DFT results

| formula | space group | case | expt. | theory | remark | result |
|---|---|---|---|---|---|---|
| Pd3Se2(01-12) | R32, #155 | top layer half a layer of Se, then Pd | - | r²SCAN | - | surface energy 0.78 J/m^2 |
| Al2SbAs | P-4m2 | Sm on Al's site, in the growth that favours it most | - | r2SCAN+rVV10 with HSE06 band edges | - | ΔE_f(q = +1) with the Fermi energy at the VBM 2.43 eV; ΔE_f(q = 0) with the Fermi energy at the VBM 2.26 eV; ΔE_f(q = -1) with the Fermi energy at the VBM 3.91 eV |
| w-aluminum nitride | - | B_Al–Vac_N complex | - | HSE06 | B_Al–v_N(-3) can rearrange into a lower defect; B_Al–v_N can rearrange into a lower defect | metastable (2-/3-) charge transition level above the VBM 5.43 eV; metastable (2-/3-) charge transition level below the CBM 0.17 eV |
| MnFe3Si4(11-20) | R3, #146 | top layer Si, then FeSi and, on the other side, top layer Si, then MnSi | - | r²SCAN | - | mean surface energy γ 1.98 J/m^2; average isotropic surface stress (positive = tensile) 1.4 N/m |
| Ti (titanium) | Cmcm, #63 | (021) slab, top layer Ti, then Ti and Ti | Ti (P63/mmc): work function 4.33 eV (approximate) | r²SCAN | - | E_vac − E_F 3.96 eV |
| UV2Al20(100) | Fd-3m, #227 | top layer U (out of UAl4), then 4 Al and, on the other side, top layer 2 Al, then 4 Al (out of UAl4) and 2 Al | - | r²SCAN | - | mean surface energy γ 1.35 J/m^2; average isotropic surface stress (positive = tensile) 2.3 N/m |
| Pd0.254Al0.746 | Fm-3m, #225 | random-alloy phase | - | r²SCAN | - | E_form -0.41 eV/atom |
| CdGaSbSe | R3m, #160 | point defect Li_Cd | - | HSE06 | - | acceptor ionization energy (0/-) 0.03 eV; (0/-) charge transition level below the CBM 0.94 eV |
| AcScF6 | R-3 | - | - | r²SCAN | - | calculated direct band gap with SOC 7.82 eV |
| Y6RuRh5(021) | Cmmm, #65 | top layer half a layer of Rh, then Y, Rh, Y, Rh, Y and Ru | - | r²SCAN | - | direction-averaged surface stress (tensile positive) 1.7 N/m |
| Sr2AlGeP | P21/m | (001) surface, ending in Sr over Ge, from the bulk band edges | - | r2SCAN+rVV10 | - | EA 1.68 eV |
| Ni(OH)F | R3m | - | - | r2SCAN+U+rVV10 | - | calculated electronic band gap 4.01 eV |
| WRu7(10-11) | P-6m2, #187 | top layer 2 Ru, then 2 Ru and 2 Ru | - | r²SCAN | - | E_vac − E_F 4.64 eV |
| elpasolite Cs2NaErCl6 | - | point defect Vac_Er | - | r2SCAN+rVV10 with HSE06 band edges | further charges may be stable | number of unpaired electrons outside 4f shells in charge state +3 0.00; number of unpaired electrons outside 4f shells in charge state +1 0.00; number of unpaired electrons outside 4f shells in charge state -2 1; number of unpaired electrons outside 4f shells in charge state -3 0.00 |
| DyP5(10-1) | P2_1/m, #11 | top layer 2 P, then DyP2 | - | r²SCAN | - | surface energy 0.93 J/m^2 |
| beta-Ga2O3 | C2/m | Li on Ga's site next to interstitial H | - | HSE06 | shallow levels aren't counted | minimum stable defect charge q -1 e |
| Sr3Al2Ge4 | C2/m | (20-1) surface, ending in Ge over Al | - | r²SCAN | - | E_vac − E_F 3.92 eV |
| rutile-type tantalum dioxide(100) | - | top layer O, then Ta | - | r²SCAN | - | E_vac − E_F 4.42 eV |
| CuGeO3 (copper germanate) | R-3, #148 | (02-21) slab, top layer Cu, then O (out of CuO2), O (out of GeO2), O (out of GeO), Ge (out of GeO), GeO (out of GeO2), O, CuO (out of CuO2), Cu, O, O and GeO, from the bulk band edges | - | r²SCAN | - | EA 4.41 eV |
| (H3O)Al(H5O2)F5·2H2O(010) | Pc, #7 | top layer half a layer of H4F2, then 2 H, from the bulk band edges | - | r2SCAN+rVV10 | - | EA 1.62 eV |
| SrNiF6 | R-3m, #166 | point defect Nd_Sr | - | r2SCAN with HSE06 band edges | further charges may be stable | emission bandwidth at 300 K for hole capture by a center of charge 0 0.62 eV |
| orthopyroxene magnesium metagermanate | - | point defect Sb_Ge, on the 8c site with fractional coordinates (0.04, 0.73, 0.65) | - | HSE06 | - | (+/0) charge transition level above the VBM 3.53 eV; donor ionization energy (+/0) 1.46 eV; acceptor ionization energy (0/-) 3.86 eV; (0/-) charge transition level below the CBM 1.14 eV |
| Cs3(B12H12)Cl(11-20) | R-3m, #166 | top layer half a layer of Cs, then 2 H, from the bulk band edges | - | r²SCAN | - | ionization potential (IP) 5.60 eV |
| orthorhombic carnegieite NaAlSiO4 | - | self-trapped hole (STH) | - | r²SCAN | - | E_ST 0.91 eV; energy level above the valence band maximum 2.36 eV; lattice distortion energy 1.45 eV; migration barrier 0.39 eV |